Crystal & Symmetry & System & Theory & Remark & Result \\
\hline
RuMo & Pmmn & - & vdW-DF2 & - & electronic density of states near the Fermi level (within about 0.2 eV) 1.018 states/eV per atom; ⟨v_F⟩ 4.157 10⁵ m/s \\
Ag2Cs3Cl2Br3 & I4/mmm & -2% uniaxial strain along [110] & DD-r2SCANH+SOC & - & theoretical min. direct gap 5.635 eV \\
BiBaO2Cl & Cmcm & - & r2SCAN+rVV10 & doubtful: it includes the strain energy of another functional's geometry & formation enthalpy -2.3 eV/atom \\
V4TaZr & F-43m & - & DFT (PBEsol) & doubtful & bulk resistivity at room temperature 104 μΩ·cm \\
MoW2 & P4/mmm & - & SCAN & - & atomic volume 16 Å^3/atom \\
RbKAuAs & Amm2 & - & DFT (PBEsol) & - & K_0 21 GPa \\
Hf2S4BrCl3 & P1 & - & HSE06+D3 & - & Γ-point frequency of the computational cell's topmost phonon branch 572.6 cm^-1; formation energy referenced to the P-1 phases of HfS2Br2 and HfS2Cl2 1.602 meV/atom \\
C11b AlCr2 & I4/mmm & +2% uniaxial strain along [100], other dimensions held & PET-OMat-S (machine-learned potential) & without LO-TO splitting & highest optical phonon frequency at Γ 362 cm^-1 \\
NaK3Cs2H4F2 & C2 & +1% biaxial strain in the (001) plane & r2SCAN+SOC & - & atomic volume 24 Å^3/atom \\
SrLa & P-6m2 & - & HSE06 hybrid DFT & - & electronic density of states near the Fermi level (within about 0.2 eV) 1.410 states/eV per atom; ⟨v_F⟩ 2.549 10⁵ m/s \\
CaSb2HfO6 & R3 & - & DFT (PBEsol) & - & K_0 34 GPa \\
Na4Cl3Br & Pm-3m & - & r2SCAN meta-GGA & - & atomic volume 23 Å^3/atom \\